When CoNiCu3 in Fmm2 (Fmm2-type ordering) is calculated with EAM (force field), the aggregate shear-wave velocity V_S is 2.595 km s⁻¹ and the Debye temperature derived from elastic moduli is 382.4 K. We ran r²SCAN on CuWSe4 in P2/c and found that its crystal density is 7.384 g/cm3, its mean nearest-neighbour distance is 2.436 Å, its cell parameter a is 5.484 Å, its length of lattice vector b is 7.408 Å, its c-axis lattice parameter is 6.237 Å and its ∠(a, c) of the conventional cell is 91.07 °. When Ag3MnF7 in Cm is calculated with LDA, the max. atomic spin moment m_s is 2.855 μB. We ran r²SCAN on Ag2InBi3 in Amm2 and found that its mean atomic volume is 26.7 Å³/atom.